With LDA, we obtain for In2GaP3 (Cm) (-1.5% biaxial strain in the (001) plane, other dimensions held) an average distance from each atom to its closest neighbor of 2.390 Å, a minimum first-shell distance around Ga of 2.330 Å and a longest center-to-vertex distance in the Ga coordination polyhedron of 2.357 Å.
With PBEsol, we obtain for Fe2CoNiB4 (Pm) (+3.6% shear strain between [100] and [010]) an average distance from each atom to its closest neighbor of 1.934 Å, a minimum first-shell distance around Co of 2.063 Å and a longest center-to-vertex distance in the Co coordination polyhedron of 2.128 Å.
Calculations on Ag2In2SSe3 (C2) (-2.25% uniaxial strain along [100], other dimensions held) with LDA yield an average distance from each atom to its closest neighbor of 2.482 Å, a minimum first-shell distance around S of 2.419 Å and a longest center-to-vertex distance in the S coordination polyhedron of 2.467 Å.
Calculations on CuIn2AsS2 (I-4m2) (on the lattice of CuIn2SbS2) with PBEsol yield an average distance from each atom to its closest neighbor of 2.492 Å and a ⟨dNN⟩ (As site, 4-fold coordination) of 2.644 Å.
Calculations on Ga3PAsSb (P3m1) (+1.5% biaxial strain in the (0001) plane, other dimensions held) with PBEsol yield an average distance from each atom to its closest neighbor of 2.451 Å, a minimum first-shell distance around Ga of 2.373 Å and a longest center-to-vertex distance in the Ga coordination polyhedron of 2.657 Å.
With PBEsol, we obtain for a sheet of MgI2 an average distance from each atom to its closest neighbor of 2.910 Å, a thickness between the outermost atoms of 3.340 Å, a cell parameter a of 4.129 Å and a ⟨dNN⟩ (I site, 3-fold coordination) of 2.910 Å.
With PBEsol, we obtain for a nanosheet of HfMoS4 (+0.75% biaxial strain in its plane) an average distance from each atom to its closest neighbor of 2.441 Å, a thickness between the outermost atoms of 3.145 Å, a minimum first-shell distance around S of 2.415 Å and a longest center-to-vertex distance in the S coordination polyhedron of 2.575 Å.
With PBEsol, we obtain for Fe2PtPd3Ni2 (Pmm2) (+1.6% biaxial strain in the (001) plane, other dimensions held) an average distance from each atom to its closest neighbor of 2.605 Å, a minimum first-shell distance around Pd of 2.557 Å and a longest center-to-vertex distance in the Pd coordination polyhedron of 2.763 Å.
With PBE, we obtain for CaAgOF (P4/nmm) (on the lattice of PbAgOF) an average distance from each atom to its closest neighbor of 2.481 Å and a ⟨dNN⟩ (Ca site, 4-fold coordination) of 2.374 Å.
With PBEsol, we obtain for a nanosheet of Re2VS4Se2 (+1% biaxial strain in its plane) an average distance from each atom to its closest neighbor of 2.376 Å, a thickness between the outermost atoms of 3.192 Å, a minimum first-shell distance around S of 2.322 Å and a longest center-to-vertex distance in the S coordination polyhedron of 2.422 Å.
With PBEsol, we obtain for NbWTi2O8 (Pm) (+3.6% biaxial strain in the (100) plane, other dimensions held) an average distance from each atom to its closest neighbor of 1.983 Å, a minimum first-shell distance around O of 1.917 Å and a longest center-to-vertex distance in the O coordination polyhedron of 2.162 Å.
With PBEsol, we obtain for alpha-LiAlO2 (+1% biaxial strain in the (0001) plane, other dimensions held) an average distance from each atom to its closest neighbor of 1.974 Å, a minimum first-shell distance around Li of 2.118 Å and a longest center-to-vertex distance in the Li coordination polyhedron of 2.118 Å.
Calculations on zinc-blende BeSe (F-43m) (+1.5% shear strain between [110] and [001]) with PBEsol yield an average distance from each atom to its closest neighbor of 2.215 Å, a minimum first-shell distance around Be of 2.215 Å and a longest center-to-vertex distance in the Be coordination polyhedron of 2.232 Å.
With PBEsol, we obtain for HfZr2SiO8 (I-42m) (on the lattice of HfZr2TiO8) an average distance from each atom to its closest neighbor of 1.903 Å and a ⟨dNN⟩ (Si site, 4-fold coordination) of 1.683 Å.
Calculations on Ag2VNbO6 (Fm-3m) (on the lattice of Na2VNbO6) with PBEsol yield an average distance from each atom to its closest neighbor of 2.040 Å and a ⟨dNN⟩ (Ag site, 12-fold coordination) of 2.707 Å.
Calculations on TmLi2In (Fm-3m) (on the lattice of TmAu2In) with PBEsol yield an average distance from each atom to its closest neighbor of 2.980 Å and a ⟨dNN⟩ (Li site, 8-fold coordination) of 2.980 Å.
Calculations on AuPdPtSn (F-43m) (on the lattice of AuCuPtSn) with PBE yield an average distance from each atom to its closest neighbor of 2.802 Å and a ⟨dNN⟩ (Pd site, 8-fold coordination) of 2.802 Å.
Calculations on Zn2PBr (R3m) (+1.12% shear strain between [11-20] and [1-100]) with PBE+D3(BJ) yield an average distance from each atom to its closest neighbor of 2.358 Å, a minimum first-shell distance around Br of 2.629 Å and a longest center-to-vertex distance in the Br coordination polyhedron of 2.648 Å.
Calculations on AuPdSn2 (P-3m1) (on the lattice of AuInSn2) with LDA yield an average distance from each atom to its closest neighbor of 2.899 Å and a ⟨dNN⟩ (Pd site, 8-fold coordination) of 2.899 Å.
With PBEsol, we obtain for HfSnO4 (Cmmm) (+4.5% shear strain between [010] and [001]) an average distance from each atom to its closest neighbor of 2.061 Å and a minimum first-shell distance around O of 2.054 Å.
With PBE, we obtain for a nanosheet of ZrS2 (on the lattice of SnS2) an average distance from each atom to its closest neighbor of 2.577 Å, a thickness between the outermost atoms of 2.885 Å and a ⟨dNN⟩ (Zr site, 6-fold coordination) of 2.577 Å.
With PBEsol, we obtain for Na5LiSe6 (P-62m) (+1.6% uniaxial strain along [001], other dimensions held) an average distance from each atom to its closest neighbor of 2.711 Å, a minimum first-shell distance around Na of 2.962 Å and a longest center-to-vertex distance in the Na coordination polyhedron of 3.109 Å.
Calculations on InGaAlP3 (Imm2) (on the lattice of InGaAlAs3) with PBE yield an average distance from each atom to its closest neighbor of 2.523 Å and a ⟨dNN⟩ (P site, 4-fold coordination) of 2.551 Å.
With PBE, we obtain for Co3Ni2Ag (P-3m1) (on the lattice of Co3Ni2Cu) an average distance from each atom to its closest neighbor of 2.428 Å and a ⟨dNN⟩ (Ag site, 12-fold coordination) of 2.586 Å.